DFT results

1. P21/c-phase ZrO₂ with 6.25% of the cation sites taken by La and 3.12% of the anion sites taken by H, stress-free, one quasi-random Zr30La2O62H2 cell: r2SCAN+rVV10 (remark: not checked against measurements) shortest pseudocubic lattice parameter 5.156 Å, intermediate pseudo-cubic cell parameter 5.262 Å, longest cell edge in the pseudocubic setting 5.299 Å
2. polar orthorhombic (Pca21) HfO2 with Ba on 3.12% of the cation sites and compensating vacancies on 1.56% of the O sites, clamped to the polar phase's (001) plane at -1% biaxial strain, in its own lowest orientation, one quasi-random Hf31BaO63 cell: r2SCAN (remark: not checked against measurements) shortest pseudocubic lattice parameter 4.983 Å, intermediate pseudo-cubic cell parameter 5.119 Å, longest cell edge in the pseudocubic setting 5.216 Å
3. La/Nb co-substituted Hf₀.₅Zr₀.₅O₂ (monoclinic, P21/c) with cation fractions of 12.5% and 12.5%, respectively, stress-free, one quasi-random Hf12Zr12La4Nb4O64 cell: HSE06 (remark: not checked against measurements) shortest pseudocubic lattice parameter 5.200 Å, intermediate pseudo-cubic cell parameter 5.220 Å, longest cell edge in the pseudocubic setting 5.414 Å
4. tetragonal (P42/nmc) HfO2 with Ca on 3.12% of the cation sites and compensating vacancies on 1.56% of the O sites, stress-free, one quasi-random Hf31CaO63 cell: r2SCAN+rVV10 (remark: not checked against measurements) shortest pseudocubic lattice parameter 5.061 Å, intermediate pseudo-cubic cell parameter 5.061 Å, longest cell edge in the pseudocubic setting 5.167 Å
5. antipolar Hf₀.₅Zr₀.₅O₂ (orthorhombic, Pbca, No. 61) with cation-site occupancies of 12.5% Al and 6.25% Ce and a compensating O-site vacancy fraction of 3.12%, stress-free, one quasi-random Hf13Zr13Al4Ce2O62 cell: r2SCAN (remark: not checked against measurements) shortest pseudocubic lattice parameter 5.029 Å, intermediate pseudo-cubic cell parameter 5.072 Å, longest cell edge in the pseudocubic setting 5.215 Å
6. t-phase ZrO₂ (P42/nmc) with 6.25% Ga (cation-site basis) and 1.56% compensating O vacancies (O-site basis), clamped to the polar phase's (111) plane at -2% biaxial strain, in its own lowest orientation, one quasi-random Zr30Ga2O63 cell: PBEsol (remark: not checked against measurements) shortest pseudocubic lattice parameter 5.048 Å, intermediate pseudo-cubic cell parameter 5.056 Å, longest cell edge in the pseudocubic setting 5.192 Å
7. tetragonal P42/nmc ZrO₂ with Sn substituting 12.5% of the cations, stress-free, one quasi-random Zr28Sn4O64 cell: PBEsol (remark: not checked against measurements) shortest pseudocubic lattice parameter 5.077 Å, intermediate pseudo-cubic cell parameter 5.079 Å, longest cell edge in the pseudocubic setting 5.226 Å
8. t-HfO₂ (space group P42/nmc) co-doped with 6.25% Y and 6.25% Sc on cation sites plus 3.12% compensating V_O per O site, stress-free, one quasi-random Hf28Y2Sc2O62 cell: LDA (remark: not checked against measurements; the tetragonal cell is distorted, and is tetragonal only on average) shortest pseudocubic lattice parameter 5.043 Å, intermediate pseudo-cubic cell parameter 5.047 Å, longest cell edge in the pseudocubic setting 5.067 Å